First-principles data

Calculations on SrZrO3 perovskite (2 Ta_Zr + 1 Sr vacancy per 8 f.u.) (lowest arrangement found, stress-free, space group P1) with r2SCAN+rVV10 (remark: not checked against measurements) yield an ECoN(Zr) of 5.9, a greatest distance of any Zr atom from its ideal site of 0.08 Å, an average Ta bond length of 1.993 Å, a shortest Ta–ligand distance of 1.960 Å, an ECoN(Ta) of 6 and a greatest distance of any Ta atom from its ideal site of 0.03 Å. With r2SCAN+rVV10, we obtain for 16-formula-unit rock-salt MgO supercell with 1 Zr_Mg and 1 V_Mg (lowest arrangement found, stress-free, space group I4/mmm) (remark: not checked against measurements) an ECoN(Zr) of 6, a greatest distance of any Zr atom from its ideal site of 0.00 Å and a greatest distance of any O atom from its ideal site of 0.13 Å.